| Compound | Symmetry | System | Method | Result |
|---|---|---|---|---|
| trigonal Ag6Al7O12 | P-31m, #162 | - | r2SCAN meta-GGA | least plasma energy over polarisations 0.11 eV; ratio of the second-greatest to the greatest of the three principal plasma energies 1; share of sunlight that a flat surface absorbs 69 %; transmittance of daylight through a film 10 nm thick 81 %; plasmonic quality −ε1/ε2 at 633 nm 0.00; reflectance at 633 nm 11 % |
| (NO)(BF4) | P212121 | - | HSE06 hybrid DFT | computed band gap 5.18 eV |
| cubic CaCu3O4 | Pm-3n, #223 | (211)-oriented surface | r2SCAN meta-GGA | surface energy 1.14 J/m2 |
| tetragonal Ba2Pd | I4_1/amd, #141 | (102)-oriented surface | GGA-PBEsol | surface energy 0.45 J/m2 |
| tetragonal BiMgSe4Y4 | I4/m, #87 | (001)-oriented surface | r2SCAN+rVV10 | work function 2.71 eV |
| NaAg2TaSeS3 | Pmn21 | (101) surface | r2SCAN+rVV10 | surface energy 0.32 J/m2 |
| tetragonal La2OSi | P4/nmm, #129 | - | r2SCAN meta-GGA | shear modulus 21 GPa; Young's modulus 56 GPa |
| monoclinic Cd2MnNiO4 | P2/c, #13 | temperature: 300 | Boltzmann equation in r2SCAN+U | mean width of the phonons, as a share of their frequency, in r2SCAN+U at 300 K 4.2 % |
| trigonal Ge4S5 | P-3m1, #164 | - | r2SCAN+rVV10 | bulk modulus 33 GPa |
| NaAgIn2Se4 | R-3m | (01-15) surface | r2SCAN+rVV10 | surface energy 0.47 J/m2 |
| LiBaMgGaGeN4 | P2/m | - | r2SCAN meta-GGA | shear modulus 70 GPa; Young's modulus 173 GPa |
| monoclinic LiN6TaZr3 | C2, #5 | - | r2SCAN meta-GGA | formation energy -1.60 eV/atom |
| TiWNi6 | P-6m2 | - | r2SCAN meta-GGA | density 10.54 g/cm³; energy above competing phases 23 meV/atom; cohesive energy 5.32 eV/atom; states at Fermi level 0.40 per eV per atom |
| orthorhombic Be2S3Zn | Imm2, #44 | temperature: 300 | Boltzmann equation in r2SCAN | mean lattice thermal conductivity at 300 K by the Boltzmann equation in r2SCAN 29.30 W/(m K); lattice thermal conductivity in r2SCAN at 300 K in the worst direction 26.5 W/(m K); ratio of the best direction's lattice thermal conductivity to the worst's at 300 K by the Boltzmann equation in r2SCAN 1.30; mean width of the phonons, as a share of their frequency, at 300 K by the Boltzmann equation in r2SCAN 0.60 %; share of the lattice thermal conductivity that is tunnelling between modes at 300 K by the Boltzmann equation in r2SCAN 0.42 % |
| rhombohedral AlF6Ga | R-3, #148 | temperature: 300 | r2SCAN meta-GGA | lattice thermal conductivity along c at 300 K by the Boltzmann equation in r2SCAN 15.60 W/(m K) |
| orthorhombic Al3F12MgNO | Pmm2, #25 | - | HSE06 hybrid DFT | computed band gap 5.53 eV |
| orthorhombic Cs2CuSbSe4 | Fddd, #70 | temperature: 300 | Boltzmann equation in r2SCAN | mean width of the phonons, as a share of their frequency, at 300 K by the Boltzmann equation in r2SCAN 13.81 % |
| rhombohedral HfN2Sc | R-3m, #166 | pair: Hf Sc | a learned potential, in random cells that it relaxed and DFT didn't | ordering energy by a learned potential, in cells that it relaxed and DFT didn't 0.0 meV per atom |
| orthorhombic AsFNi2O4 | Pnnm, #58 | - | r2SCAN+U | largest atomic moment 1.72 μB; magnetisation 0.00 T; lead of parallel spins over the best other order -9.4 meV per magnetic atom |
| triclinic Al4MgTe7 | P1, #1 | - | HSEsol | computed least direct gap 2.38 eV; computed band gap with spin-orbit coupling 2.14 eV; density 4.52 g/cm³; energy above competing phases 6 meV/atom |
| TiNbO3N | C2/m | - | r2SCAN+U, of the electrons alone, at long wavelengths | refractive index 2.547; birefringence 0.303 |
| triclinic As2La4O4S5 | P1, #1 | (01-2)-oriented surface | r2SCAN+rVV10 | surface energy 0.75 J/m2 |
| trigonal Al2GaKP4Sn | P3m1, #156 | (11-20)-oriented surface | r2SCAN+rVV10 | surface energy 0.91 J/m2 |
| rhombohedral GeMn4N8Zn3 | R3m, #160 | - | r2SCAN meta-GGA | volume 11.2 Å³/atom |